Computed values

formula; space group; method; remark; result; experiment
RuCu; Pm-3m; HSEsol; -; "mean density of states in a window of roughly ±0.2 eV centred on EF 0.775 states/eV per atom; Fermi velocity averaged over the Fermi surface 5.734 10⁵ m/s"; -
NpN; Fm-3m; HSE06 hybrid DFT; -; calculated energy gap 0.00 eV; band gap 0 eV (NaCl type, metallic, no gap)
Cd5HgSSe5; P3m1; Stillinger-Weber (force field); without LO-TO splitting; highest Γ-point phonon frequency 340 cm-1; -
Ni2Ag3; I4/mmm, tetragonal; PBEsol+DMFT; -; "maximum long-time d-shell magnetic moment in the paramagnetic phase 0.370 μB; maximum instantaneous local moment of a d shell 1.019 μB; quasiparticle mass enhancement 2.410"; -